Calculated properties

| Compound | Space group | System | Functional | Average volume per atom [Å^3/atom] |
|---|---|---|---|---|
| Li2Pd3O4 | Immm | - | HISS | 11.0 |
| zinc orthovanadate | P-1 | - | LDA | 11.8 |
| In5Al3N8 | Cm | - | PBEsol | 13.4 |
| hafnium disulphide | Pca2_1 | - | HSE06 | 19.7 |
| MgTl2SiS4 | I-42m | - | HSE06 | 24.5 |
| Ra2LaAsO6 | Fm-3m | - | PBEsol | 15.1 |
| Ba6Co2NiGe3 | Cm | - | PBEsol | 33.7 |
| pyrite-type magnesium peroxide | - | -1% biaxial strain in the (001) plane | PET-OMat-S (machine-learned potential) | 9.7 |
| Ti8Mo2NiPt | I4/mmm | -0.75% biaxial strain in the (100) plane | PBEsol | 15.2 |
| ZrTa2NbSi2 | Cm | - | MACE-MPA-0 (machine-learned potential) | 17.0 |
| BaPtGaSn2 | I4mm | - | WC | 25.0 |
| TiMoInC | P6_3mc | - | PBEsol | 14.3 |